DFT results

Ti5Co (10-10) in P63/mmc, #194, 14.1 Å thick
functional: HSE06
E_vac − E_F: 3.7 eV

orthorhombic-II HfO2, W_{Hf}, 1/8 substitution
functional: DD-PBE0
calculated energy of the lowest unoccupied state relative to the highest occupied state: 2.337 eV
net spin magnetization integrated over the cell: 2 μ_B
maximum local spin moment: 1.037 μ_B